Computed values

Crystal & Space group & Case & Functional & Remark & Result \\
\hline
Nb2Hg2O7 pyrochlore & - & (111) face & r²SCAN & may be polar & E_surf 1.4 J/m² \\
Ir2Rh5Ta4Hf2Sb7 & P1 & (01-1) face & r²SCAN & may be polar & E_surf 1.8 J/m² \\
TcNb15C16 & Im-3m & - & r2SCAN, harmonic & - & lowest zone-centre optical mode frequency calculated with r2SCAN (negative if imaginary) 59 cm-1; frequency of the top phonon branch at Γ at the r2SCAN level, ignoring LO-TO splitting 642 cm-1; lowest r2SCAN phonon frequency at zone-boundary points q = G/2 (negative if imaginary) -78 cm-1; largest imaginary phonon frequency (r2SCAN, given as negative, 0 if none) -78 cm-1; max. phonon freq. (r2SCAN) 664 cm-1 \\
Cs2C14As3 & P-1 & (001) face & r2SCAN+rVV10 & - & work function φ 3.6 eV \\